r²SCAN run on V3Mn4Ga (R-3m, rhombohedral) (remark: doubtful) finished: heat of formation = -0.29 eV atom⁻¹